DFT (r2SCAN) run on dinickel silicide (space group Pnma), Fᵢ diffusion, F surrounded by 2 Si and 4 Ni at the rate-determining saddle point for three-dimensional diffusion finished: QTAIM atomic charge q(F) = -0.95 e, F Bader volume = 8.1 Å³
r2SCAN + SOC run on YNiGe₃ (space group Cmmm), r2SCAN-optimized geometry with lattice parameters a < c < b finished: ρ₀λ product along a (constant mean free path approximation) = 15.5 ×10⁻¹⁶ Ω m², (ρ₀λ)_b, constant mean free path = 55.8 ×10⁻¹⁶ Ω m², c-axis ρ₀λ figure of merit in the constant-mean-free-path approximation = 17.1 ×10⁻¹⁶ Ω m², resistivity × mean free path (constant MFP, based on direction-averaged conductivity) = 21.3 ×10⁻¹⁶ Ω m²
r2SCAN + Boltzmann transport with a constant relaxation time run on Y₃Pd₄ (space group R-3), r²SCAN geometry (remark: this method missed its lab check on Hall coefficients for a constant mean free path; the mean Hall coefficient's sign depends on the scattering that is assumed) finished: low-field ordinary Hall constant at 295 K for a field applied along the a direction (positive if hole-like) = -1.72 ×10⁻¹⁰ m³/C, low-field ordinary RH (295 K, H ∥ c) = 0.723 ×10⁻¹⁰ m³/C, directional mean of the ordinary Hall coefficient for ωcτ ≪ 1 at 295 K (RH < 0 for electrons) = -0.903 ×10⁻¹⁰ m³/C
DFT (r2SCAN) run on wurtzite-type AlN with yttrium substituted on 33.3% of the cation sites, stress-free, Al₃₂Y₁₆N₄₈ SQS supercell, one configuration, monodomain (remark: the same calculation in r2SCAN+rVV10 missed its lab check) finished: piezoelectric coefficient d33 = 16.6 pm/V, piezoelectric coefficient d31 = -7.2 pm/V, piezoelectric coefficient d15 = -5.4 pm/V, d33,f (clamped film, along c) = 9.01 pm/V
rev-vdW-DF2//r2SCAN+rVV10 run on 1,3-dimethylimidazol-2-ylidene adsorbed on hydroxylated monoclinic ZrO2(-111), with 4.5 bridging OH per nm², non-dissociative adsorption, θ = 0.75 nm⁻² (remark: not checked against measurements; a bond of the surface opens) finished: ΔE_ads (negative means binding) = -1.41 eV
r2SCAN ΔSCF on r2SCAN+rVV10 geometries run on bare Mo(110) slab, surface Mo atom (bonded to 2 H and 10 Mo, and to P of the adsorbate; 0.1 Å above the adsorbate-free surface's top heavy atom) beside intact adsorbed PH3, θ = 0.89 nm⁻² (remark: its lab check passed, but had no case like this; at best metastable, as a reacted form is lower) finished: binding energy of the Mo 3d5/2 photoemission line (zero at the Fermi level, calibrated using one measured line) = 227.71 eV, Mo 3d5/2 BE shift from the substrate signal = -0.18 eV, Mo 3d5/2 BE shift from the substrate line (initial-state part only) = -0.05 eV, final-state component of the Mo 3d5/2 CLS (referenced to the substrate line) = -0.13 eV
ωB97M-V/SMD//B3LYP-D4 run on Sn–O scission in SnO₂ by NH₂OH(aq) (attacking atom: O, cluster model: Sn(OH)₃-OSn(OH)₃), 3 added explicit waters, c(etchant) = 1 mol/L, via initial addition of the new group to the metal (remark: this method missed its lab check; no saddle was found, so a constrained structure stands in for it; includes the metal's uptake of water; the metal may hold too few waters; forms with a further bridge, which can be much lower, were left out) finished: electronic energy of TS4 (Sn–O bond cleavage) relative to the separated reactants = -121.8 kJ mol⁻¹
HSE06 on r2SCAN+rVV10 geometries run on slab model of the orthorhombic Pbcn Hf₀.₅Zr₀.₅O₂ (001) surface (free-standing, 6 cation layers), indices in the a, b, c = 5.0, 5.7, 5.2 Å setting, Hf/Zr alternating plane by plane, after adsorption of 1 H₂O per side per 28 Å² cell (remark: this method missed its lab check; sensitive to the arrangement of H; the k-mesh can miss a band edge) finished: E_vac − E_VBM(bulk) averaged over both surfaces = 7.40 eV
HSE06 ΔSCF on r2SCAN+rVV10 geometries run on α-cristobalite SiO2(101) with 4.9 single silanols per nm², N atom (in C4H12NSi; bonded to H, C and Si; accepting an H bond from O, donating an H bond to O) of the adsorbed product of the step O-H* + SiH2(NHtBu)2 → O-SiH2(NHtBu)* + tBuNH2, coverage 0.61 per nm² (remark: not checked against measurements; the product may have lower forms) finished: core-level N 1s binding-energy shift (relative to N bonded to H, C and Si in gaseous SiH2(NHtBu)2) = 0.54 eV
r2SCAN+rVV10 run on anatase cell of 16 TiO₂ units in which beryllium replaces 1 of the titanium atoms and 1 oxygen atom is missing, relaxed to zero stress, lowest-energy configuration sampled, SG P1, axes as in ideal anatase, a ≤ b (remark: not checked against measurements; the cell is polar, so this may be a frozen ferroelectric's response; includes local shifts around the defects) finished: polarization P from ionic displacements and formal charges = 6.2 μC cm⁻²
r2SCAN ΔSCF on HSE06 geometries run on SiO2 on Si(111), mean line of the regular O atoms inside the amorphous SiO2 in a stack (remark: one small model of the interface) finished: O 1s core-level binding energy referenced to the Si VBM, calibrated against one measured line = 532.48 eV
PBEsol on HSE06 geometries run on c-elemental silicon, Ruᵢ defect, charge 0, spin 1, about Td symmetry, nucleus: Si with 4 Si at 2.36 Å, 6.08 Å from the atom with the most spin, mean of 24 alike finished: ∫(ρ↑ − ρ↓) dV over the atom's Voronoi cell = 0.006 electrons
r2SCAN+rVV10 run on cubic zinc-blende (F-43m) Al₀.₈₃Sc₀.₁₇N with 6.25% O on the anion sublattice and compensating cation vacancies on 2.08% of cation sites, σ = 0, single SQS configuration, Al₃₉Sc₈N₄₅O₃ finished: ECN of Al = 4.0, average length of bonds to Al = 1.896 Å, ECN of Sc = 4.0, average length of bonds to Sc = 2.048 Å, ECN of N = 3.9, average length of bonds to N = 1.916 Å
hybrid DFT (HSE06) run on polar orthorhombic ZrO₂ (space group 29) with a cation-site Sn fraction of 18.8%, mechanically free, single Zr₂₆Sn₆O₆₄ SQS, monodomain, long axis as 1, polarization as 3, sign of P taken from the fluorite reference (remark: not checked against measurements) finished: elastic constant C44 = 86 GPa, elastic constant C55 = 38 GPa, elastic constant C66 = 98 GPa
rev-vdW-DF2//r2SCAN+rVV10 run on Cu2O(100) with 5.6 bridging OH per nm² (a model of copper's native oxide), reaction C6H11* + H2 → C6H12 + H* at a full inhibitor layer of 3-hexyne (bound by hexyne + H* → C6H11*; 2.8 per nm²), 1.43 nm² cell (remark: r2SCAN+rVV10 missed its lab check on layers' densities and losses) finished: reaction energy from the separated reactants to the separated products = -0.22 eV
optB88-vdW//rev-vdW-DF2 run on BH₂N(C(CH₃)(NCH₃))(CH₃) on Ru(10-15) (remark: the same calculation in rev-vdW-DF2 missed its lab check) finished: binding energy to the surface (negative if bound) = -3.42 eV, formation energy referenced to gas-phase BH₃, NH₃, CH₄ and H₂ = -0.34 eV
HISS run on near-interface Si vacancy in Si₄O₅N₂/Si(001), Si side of interface 2, 1.8 Å in, site bound to 4 Si (remark: one site in one model; includes a wider rearrangement of the stack; the same calculation in HSE06 missed its lab check) finished: +2/0 CTL with respect to the VBM of Si = 0.06 eV
RPBE//r2SCAN+rVV10 run on AlN(10-10) with adsorbed NH₂ (one per top Al) and H (one per top N), reaction N-H* + MoO2Cl2 → N-MoO2Cl* + HCl (first ligand exchange), surface supercell of 0.93 nm² (remark: not checked against measurements) finished: adsorption energy before reaction (negative if bound) = -0.11 eV, reaction energy from separated reactants to separated products = 0.58 eV, reaction energy at the most stable site found, from separated reactants to separated products = 0.46 eV, energy change from separated reactants to products still adsorbed on the surface = -0.12 eV, desorption energy of the volatile product = 0.69 eV
DFT (r2SCAN) run on C (space group Fd-3m), Mo on C's site, neutral, 2 unpaired electrons finished: Mo–C interatomic distance (4 closest C neighbours) = 1.86 Å, spring constant along the Mo–C axis for each of the 4 nearest C atoms = 30.7 eV/Å²
harmonic transition-state theory on rev-vdW-DF2 run on the reaction CHC(O)O* + O* → CC(O)O* + OH* on Ir(211) (remark: this method missed its lab check on barriers) finished: log10 of the forward reaction rate per site in s⁻¹ at unit coverages and 200 °C = -3.8, log10 of the forward reaction rate per site in s⁻¹ at unit coverages and 300 °C = -0.9, log10 of the forward reaction rate per site in s⁻¹ at unit coverages and 400 °C = 1.1, log10 of the reverse rate constant in s⁻¹ at 300 °C, per site at unit coverages = -3.2
DFT (r2SCAN) run on wurtzite AlN with 16.7% In on the cation sublattice, the In atoms filling neighboring basal planes in turn, supercell of Al₄₀In₈N₄₈, σij = 0 for all components (remark: not checked against measurements) finished: a-axis lattice parameter = 3.174 Å, c = 5.137 Å
hybrid DFT (HSE06) run on Mo(110)/amorphous Al₂O₃/Mo(110) structure with its oxygen content raised by 6.2 atoms per nm², interface no. 1 (remark: one small model of the interface; this method failed its lab check on electron barriers) finished: hole Schottky barrier height at the metal/oxide interface = 3.65 eV
PBEsol ΔSCF on r2SCAN+rVV10 geometries run on clean TiN(100) surface, Si atom (bonded to C and 3 Cl, and to N of the surface) of intact adsorbed Si(nPr)Cl3, θ = 0.86 nm⁻² (remark: not checked against measurements; at best metastable, as a reacted form is lower; a bond of the surface opens) finished: core-level Si 2p3/2 binding-energy shift (relative to Si bonded to C and 3 Cl in gaseous Si(nPr)Cl3, after adding the adsorbate-free surface's work function) = -3.56 eV
ωB97M-V//ωB97X-D3(BJ) run on the gas-phase reaction MoCl5 + Si(NH2)4 → Mo(NH2)Cl4 + SiCl(NH2)3, second reactant: a molecular model of an amino group; surface modeled: silicon nitride (remark: not checked against measurements) finished: enthalpy of reaction at 298 K = -68.7 kJ mol⁻¹, reaction Gibbs free energy (T = 100 °C, p = 1 bar) = -74.1 kJ mol⁻¹, reaction Gibbs free energy (T = 200 °C, p = 1 bar) = -75.5 kJ mol⁻¹, reaction Gibbs free energy (T = 300 °C, p = 1 bar) = -77.0 kJ mol⁻¹, reaction Gibbs free energy (T = 400 °C, p = 1 bar) = -78.4 kJ mol⁻¹